DFT results

crystal; symmetry; case; functional; remark; result
Pb5ZnSe5Te; P3; -; PET-OMat-S (machine-learned potential); -; "elastic modulus C11 42.18 GPa; elastic modulus C12 46.36 GPa; elastic modulus C13 17.91 GPa; elastic modulus C33 39.11 GPa; elastic modulus C44 10.75 GPa"
PbO; P63mc; -; r²SCAN+rVV10; -; "elastic modulus C11 58.15 GPa; elastic modulus C12 58.09 GPa; elastic modulus C13 16.07 GPa; elastic modulus C33 31.23 GPa; elastic modulus C44 11.46 GPa"
ZrNbGa₄; P6/mmm; -; PET-OMat-S (machine-learned potential); doubtful: the cell is unstable against strain in DFT; "elastic modulus C11 106.3 GPa; elastic modulus C12 124.3 GPa; elastic modulus C13 92.75 GPa; elastic modulus C33 150.9 GPa; elastic modulus C44 60.25 GPa"
BiGe₆As; R3m; -; PET-OMat-S (machine-learned potential); -; "elastic modulus C11 28.07 GPa; elastic modulus C12 73.71 GPa; elastic modulus C13 33.20 GPa; elastic modulus C33 52.12 GPa; elastic modulus C44 -84.22 GPa"
Ni4Cu5In3; P3m1; -; MACE-MPA-0 (machine-learned potential); -; "elastic modulus C11 204.9 GPa; elastic modulus C12 104.7 GPa; elastic modulus C13 78.65 GPa; elastic modulus C33 229.7 GPa; elastic modulus C44 24.66 GPa"
Y₂BiN₂; I4/mmm; -; hybrid DFT (HSE06); doubtful: the cell is unstable against strain in DFT; "elastic modulus C11 49.64 GPa; elastic modulus C12 50.68 GPa; elastic modulus C13 22.93 GPa; elastic modulus C33 38.56 GPa; elastic modulus C44 3.83 GPa"
TiV2Mn; Fm-3m; -; MACE-MPA-0 (machine-learned potential); -; "elastic modulus C11 241.8 GPa; elastic modulus C12 95.88 GPa; elastic modulus C44 -15.33 GPa"
CClAs; I4mm; under 1.5 GPa; PET-OMAD-S+D3(BJ) (machine-learned potential); -; "elastic modulus C11 19.32 GPa; elastic modulus C12 19.48 GPa; elastic modulus C13 7.07 GPa; elastic modulus C33 42.86 GPa; elastic modulus C44 -5.04 GPa"
Pd₂Ni₂GeTa; P4mm; -; PET-OMat-S (machine-learned potential); -; "elastic modulus C11 163.6 GPa; elastic modulus C12 194.4 GPa; elastic modulus C13 145.9 GPa; elastic modulus C33 214.7 GPa; elastic modulus C44 41.50 GPa"
RuCo₂Si₄; R3̄m; -; MACE-MPA-0 (machine-learned potential); -; "elastic modulus C11 147.4 GPa; elastic modulus C12 161.2 GPa; elastic modulus C13 116.4 GPa; elastic modulus C33 316.6 GPa; elastic modulus C44 111.9 GPa"
MgY₃Sn₂; P4/mmm; -; PET-MAD-S 1.6 (machine-learned potential); doubtful: the cell is unstable against strain in DFT; "elastic modulus C11 45.55 GPa; elastic modulus C12 81.47 GPa; elastic modulus C13 45.78 GPa; elastic modulus C33 74.42 GPa; elastic modulus C44 22.52 GPa"
NbMoTi₆; P4/mmm; -; MACE-MPA-0 (machine-learned potential); doubtful: the cell is unstable against strain in DFT; "elastic modulus C11 99.97 GPa; elastic modulus C12 162.0 GPa; elastic modulus C13 109.5 GPa; elastic modulus C33 201.1 GPa; elastic modulus C44 33.41 GPa"